With HSE06 at r2SCAN's lattice, we obtain for Cu on Zn's site next to N on O's site in wurtzite ZnO in P63mc (charge -1, C3v symmetry) a bond length N-Cu (at the defect) of 1.872 Å.